Sc$_{3}$VO$_{6}$ (R3, No. 146)
functional: PBEsol
remark: doubtful: two programs disagree under PBEsol
extinction coefficient at 589 nm: 0.512
extinction coefficient at 193 nm: 1.346

Hf6AlGa (P-6m2)
functional: r2SCAN
remark: doubtful: two programs disagree under PBEsol
extinction coefficient at 589 nm: 2.861

In$_{4}$Ga$_{3}$AlSb$_{8}$ (P-4m2, No. 115)
functional: PBEsol
remark: doubtful
extinction coefficient at 589 nm: 1.747
refractive index at 193 nm: 0.828

GaSb3S3Te3 (Pm), -1.5% uniaxial strain along [010]
functional: MS-B86bl
remark: doubtful
extinction coefficient at 589 nm: 3.061

Ti$_{3}$Co$_{2}$RuSi$_{3}$ (Amm2, No. 38)
functional: PBEsol
remark: doubtful: two programs disagree under PBEsol
extinction coefficient at 589 nm: 3.768

MgHg$_{3}$Se$_{2}$Te$_{2}$ (Cmm2, No. 35), in the unit cell of MgCd$_{3}$Se$_{2}$Te$_{2}$
functional: mBJ
remark: doubtful
extinction coefficient at 589 nm: 0.513

hexagonal HfB$_{2}$
functional: PBEsol
remark: doubtful: two programs disagree under PBEsol
extinction coefficient at 589 nm: 3.055
refractive index at 193 nm: 2.079
extinction coefficient at 193 nm: 1.858

Bi$_{3}$SbSe$_{2}$Te$_{4}$ (Pm, No. 6)
functional: BEEF-vdW
remark: doubtful
extinction coefficient at 589 nm: 4.186

In$_{4}$AlP$_{4}$Sb (Imm2, No. 44), at 4 GPa
functional: MGGAC
remark: doubtful
extinction coefficient at 589 nm: 0.075
refractive index at 193 nm: 1.589

In$_{5}$GaAs$_{3}$Sb$_{3}$ (Pmm2, No. 25)
functional: mBEEF
remark: doubtful
extinction coefficient at 589 nm: 1.326

Pb$_{3}$CdSe$_{4}$ (Amm2, No. 38), at 3 GPa
functional: M08-SO
remark: doubtful
extinction coefficient at 589 nm: 0.000

Ir$_{8}$Ni (I4/mmm, No. 139), +2% (110) biaxial strain
functional: PBEsol
remark: doubtful: two programs disagree under PBEsol
extinction coefficient at 589 nm: 5.720
extinction coefficient at 193 nm: 1.916

TiSe$_{5}$ (Cmcm, No. 63), -1.2% (010) biaxial strain
functional: rev-vdW-DF2
remark: doubtful
extinction coefficient at 589 nm: 2.326

Hf6CoGa2 (P-62m), at 16 GPa
functional: PBEsol
remark: doubtful: two programs disagree under PBEsol
extinction coefficient at 589 nm: 3.049
extinction coefficient at 193 nm: 2.403

Ag$_{4}$C$_{4}$N$_{4}$Te$_{3}$S (Pm, No. 6)
functional: PBEsol
remark: doubtful
extinction coefficient at 589 nm: 0.156

Ca$_{4}$Al$_{2}$Ge$_{2}$AsP (Pm, No. 6), in the unit cell of Sr$_{4}$Al$_{2}$Ge$_{2}$AsP
functional: PBEsol
remark: doubtful
extinction coefficient at 589 nm: 2.369